DFT results

vdW-DF3-opt2 run on TaMoGa in I4mm, tetragonal finished: volume = 16.1 Å³/atom
GFN1-xTB (tight binding) run on 1T-titanium(IV) sulfide, -1% strain applied along the [11-20] axis (remark: doubtful: it relaxed to a cell whose proportions differ from the given one's by over 8%) finished: lowest optical phonon at the zone centre (negative if imaginary) = 227.5 cm⁻¹
LDA run on MgY2Co2 in Immm, orthorhombic, at a pressure of 1.5 GPa finished: volume = 18.0 Å³/atom
LDA run on Hg3S2Te in Imm2, orthorhombic (remark: doubtful: it includes the strain energy of another functional's geometry) finished: formation energy = -0.21 eV/atom
PET-OMAD-S (machine-learned potential) run on Ti2Mo in I4/mmm, tetragonal finished: volume = 15.9 Å³/atom
MACE-MPA-0 (machine-learned potential) run on Zr4RhIn in P4/mmm finished: shear modulus (Hill average) = 42.95 GPa, Young's modulus (Hill average) = 115.6 GPa, elastic constant C11 = 203.2 GPa, elastic constant C12 = 85.52 GPa, elastic constant C13 = 110.3 GPa, elastic constant C33 = 129.6 GPa
r2SCAN run on Mn2B2Si in Cmmm, orthorhombic, -2.4% biaxial (001) strain at constant perpendicular cell length finished: lowest optical phonon at the zone centre (negative if imaginary) = 213.4 cm⁻¹
PBEsol run on Na2CaMgAs2 in P-4m2, tetragonal (remark: doubtful) finished: mean electronic relative permittivity = 7.670, long-wavelength refractive index (mean over directions) = 2.769
r2SCAN run on CaPtCuGe2 in I-4m2, tetragonal finished: resistivity times mean free path, ρλ (along c) = 11.62 10⁻¹⁶ Ω m²
r2SCAN run on In5GaAs6 in P31m finished: density = 5.512 g/cm³, mean distance to the nearest neighbour = 2.564 Å, lattice constant a = 7.372 Å, lattice constant c = 6.998 Å, mean distance from In to its 4 nearest neighbours = 2.642 Å, mean distance from Ga to its 4 nearest neighbours = 2.473 Å
LAK run on Pd2AgSn in Fm-3m, cubic finished: formation energy = -0.31 eV/atom
r2SCAN run on FrBr2 in C2/m, monoclinic finished: volume = 47.3 Å³/atom
HSE06 run on FeIr5 in Cmmm, orthorhombic, +2.4% strain applied along the [100] axis finished: volume = 14.0 Å³/atom
PET-OMAD-S (machine-learned potential) run on PtAg in P-6m2, hexagonal finished: elastic constant C44 = 28.59 GPa, Poisson's ratio (Hill average) = 0.359, longitudinal speed of sound in a polycrystal = 3.982 km/s, transverse speed of sound in a polycrystal = 1.868 km/s, elastic Debye temperature = 250.2 K
PBEsol run on TiCoNiAl3 in I4/mmm, tetragonal finished: bulk modulus = 152 GPa
HSE06 run on Cd2CoSn in P63/mmc, hexagonal finished: formation energy = 0.24 eV/atom